Q: What does r2SCAN give for a C dopant on an Al site in InAlP2 (indium aluminum phosphide) [P-4m2, #115]?
A: The shortest C–P separation, defect charge +1 is 1.98 Å, the C off-site displacement, q = +1 is 0.01 Å, the shortest C–P separation, defect charge 0 is 1.86 Å, the C off-site displacement, q = 0 is 0.60 Å, the shortest C–P separation, defect charge -1 is 1.81 Å and the C off-site displacement, q = -1 is 0.83 Å.

Task: estimate the LDA on r2SCAN+rVV10 geometries result for a polar Pca2_1 Hf0.5Zr0.5O2(001) slab between the (110) faces of two molybdenum electrodes shorted together (8 cation planes thick, ordered alloy, bcc Mo strained to fit the film, single domain, polarization counted from cubic fluorite, with In in place of all the outermost cations and 1/2 O removed for each outermost cation at its top interface, at the top electrode) (remark: the same calculation in r2SCAN+rVV10 missed its lab check; an interface reacted; includes any change in the interface's bonding).
Answer: Φn(P away from electrode) − Φn(P toward electrode) 0.92 eV

Q: What does r2SCAN ΔSCF give for a Zn atom (neighbours O at 1.93, 1.98, 2.02 and 2.11 Å; nearest metal Ga at 2.75 Å; 2.3 Å from the defect) at interstitial H (charge +1; as a hydroxyl; nearest metals Zn at 2.3 Å, Zn at 2.6 Å, In at 2.7 Å, Ga at 2.7 Å and Zn at 2.7 Å) in amorphous InGaZnO4 (cooled at 270 K/ps) (remark: not checked against measurements; a learned potential made the glass; without the cell's charged background, about 0.2 eV higher per unit of positive charge)?
A: The XPS chemical shift ΔEb of the Zn 2p level relative to its mean in the defect-free film is 0.46 eV.

Q: What does rev-vdW-DF2 give for CH3C(CH)CHC(CH2)CH3 on O-precovered Ru(10-15) (13.3 O/nm²) (1.35 nm² of surface per periodic cell) (remark: this method missed its lab check on clean surfaces; the layer rearranges into a higher form than its reference, and a lower one may exist; the search may have missed a lower arrangement of the layer)?
A: The E_f (vs. CH4(g), H2(g)) is 6.83 eV and the change in adsorption energy relative to the clean surface (positive = weaker binding) is 2.66 eV.

Task: estimate the r2SCAN+rVV10 result for the ligand transfer F* + BCl3 → Cl* + BFCl2, which hands Cl to a top Hf atom (originally bonded to 6 F) on amorphous HfOF2 (a-HfOF2) (simulation cell with a 1.39 nm² cross-section parallel to the surface) (remark: this method missed its lab check on barriers; a lower path may exist; one site of one small amorphous model; the barrier may be largely the molecule's release from another site).
Answer: E(TS) − E(adsorbed state) 0.54 eV, saddle-point energy relative to the separated reactants -0.15 eV and ETS − E_products(ads) 0.54 eV

Q: What does optB88-vdW on rev-vdW-DF2 geometries give for an ordered monolayer of the thiol C6H5F9S (R-SH → RS* + ½ H2, R = 1H,1H,2H,2H-perfluorohexyl) on unfunctionalized RuAl(110) (grafting density 3.19 molecules/nm², 2 per simulation cell) (remark: not checked against measurements; r2SCAN+rVV10's magnetism here may be an artefact)?
A: The energy of reaction per attached molecule starting from the unfunctionalised substrate and the gas (negative if downhill) is -2.83 eV.

Q: What does LDA give for perovskite BaZrO3 with 2 substitutional Y_Ba and 1 V_Ba in 8 formula units (lowest-energy configuration found, zero stress, Pmm2, pseudocubic axes a ≤ b ≤ c, single domain at 0 K, clamped strain) (remark: not checked against measurements)?
A: The effective dielectric constant along the c axis over a ±1 MV/cm field range is 31.4, the Pc(Ec = 1 MV/cm) − Pc(0) for a field along c is 2.69 μC/cm2 and the energy storage density at 1 MV/cm along c is 1.35 J/cm³.

Task: estimate the r2SCAN+rVV10 result for a polar o-phase (Pca21) Hf0.5Zr0.5O2 (001) film with 3 layers of metal ions and vacuum on both sides (polar axis: c, ordering: alternate Hf/Zr planes, supercell: 1×2, O²⁻ transferred from negative to positive face: 1 per 53 Å²) (remark: not checked against measurements; it may have no barrier to the lower form; only metastable).
Answer: polar displacement at the film centre normalised to bulk, projected on the bulk polarisation direction 111 %, mid-film cation–anion polar displacement (in-plane magnitude) 0.113 Å and out-of-plane cation displacement relative to the anions at the slab centre (towards the positive face) 0.322 Å

Task: estimate the r2SCAN result for an In atom (neighbours O at 2.09, 2.09, 2.10, 2.16 and 2.21 Å; nearest metal Zn at 3.09 Å; 4.26 Å from the defect) at an O vacancy with one H 3.0 Å away (charge 0; as H on metal; the missing O was bonded to 2 In, 1 Ga and 1 Zn; the metals nearest to the vacant site are In at 2.0 Å, In at 2.1 Å, In at 2.5 Å, Zn at 2.6 Å and Ga at 3.2 Å) in amorphous multicomponent oxide with In, Ga and Zn cations in a mole ratio of 3:1:1 (remark: a learned potential made the glass; this form is never the stable one in HSE06).
Answer: integrated s spin density within the atom's PAW sphere 0.001 electrons, p contribution to the atom's net spin in its projector augmented-wave (PAW) sphere 0.001 electrons and on-site d spin population (PAW sphere) 0.001 electrons

Task: estimate the HISS result for a Mo dopant on a Ga site in beta-Ga2O3 (6-fold O-coordinated Ga site, mean distance 2.00 Å, total magnetic moment 1 μB for q = +2 and 2 μB for q = +1) (remark: the carrier changes its orbital on the way; the host also self-traps holes; such barriers missed their lab check, and real ones can be far lower).
Answer: classical hole trapping barrier from configuration-coordinate potential energy curves, defect charge +1 before capture 0.43 eV and Marcus hole-capture barrier, q = +1 0.36 eV

Q: What does r2SCAN give for the recoil ejection of Hf from the surface of amorphous HfO2 with 2 F substituted for each O at 0.8 per nm², from the bare surface (θ = 0° kick along the outward normal to Hf, anchored by 5 Hf-O and 1 Hf-F bonds, 1.08 Å below the highest atom, 1.19 nm² cell, 0 K) (remark: a learned potential made the glass)?
A: The mean length of its Hf-O bonds to the surface before the kick is 2.11 Å, the r(Hf–F) of the bond to the substrate prior to the kick is 2.14 Å, the atoms-in-molecules (AIM) charge on the kicked Hf before the impulse is 2.60 e, the average Bader charge on the bonded F neighbours prior to recoil is -0.76 e and the average Bader charge on the bonded O neighbours prior to recoil is -1.27 e.

Q: What does HSE06 on r2SCAN geometries give for an O atom (bonded to 3 In; 3.75 Å from the defect) at an O vacancy holding two H (charge 0; as two H on metals; the missing O was bonded to 4 In; nearest metals In at 2.0 Å, In at 2.2 Å, In at 2.3 Å, In at 2.4 Å and In at 3.3 Å) in amorphous In2O3 (remark: such values missed their lab check; a learned potential made the glass)?
A: The electric quadrupole coupling constant C_Q of the O-17 nucleus is 6.67 MHz.

Q: What does RPBE//rev-vdW-DF2 give for AlH3 surface species on a NiAl(100) slab with aluminum termination (remark: the same calculation in rev-vdW-DF2 missed its lab check on binding energies)?
A: The harmonic Gibbs free energy of adsorption at 10 Pa and 200 °C is -1.10 eV, the harmonic Gibbs free energy of adsorption at 10 Pa and 300 °C is -0.84 eV and the harmonic Gibbs free energy of adsorption at 10 Pa and 400 °C is -0.58 eV.

Q: What does DD-r2SCAN give for a Zn dopant on an Al site neighboring a Li dopant on an Al site in AlN (aluminum nitride) (lowest-energy structure taken separately for each charge) (remark: the pair may not be bound; not checked against measurements)?
A: The lowest principal value of the force dipole tensor at defect charge q = -2, Fermi level at the top of the valence band (positive when it dilates the crystal) is -4.2 eV, the intermediate principal value of the elastic dipole tensor (positive = expansive) for charge state -2, Fermi level at the VBM is 20.2 eV and the largest eigenvalue of the defect force-dipole tensor at charge -2, with the Fermi level at the valence band edge (positive when the defect expands the lattice) is 20.4 eV.

Q: What does r2SCAN on r2SCAN+rVV10 geometries give for the adsorbed product of the step O-H* + O-AlMeCl* → (O)2AlCl* + CH4 (earlier: AlMe2Cl monomer binds at O-H and loses Me as CH4) on hydroxylated hexagonal La2O3(0001), with 10.0 OH per nm² (coverage 0.83 per nm²) (remark: one of several forms of this termination; the surface is metastable, as it has a lower form; the product may have lower forms)?
A: The ΔVL on adsorption with respect to the adsorbate-free substrate is 1.13 eV.

Task: estimate the rev-vdW-DF2 result for an ordered monolayer of the phosphonic acid C10H6F17O3P (R-PO(OH)2 → RPO3H* + H*, R = 1H,1H,2H,2H-perfluorodecyl, H* on a surface anion) on clean α-Al2O3(1-102) surface (grafting density 3.08 molecules/nm², 3 per simulation cell) (remark: this kind of calculation missed its lab check; protons moved, so the layer isn't quite the equation's product).
Answer: molecular layer thickness, taken as the vertical distance from the uncoated surface's top atom to the layer's top atom, H not counted 13.7 Å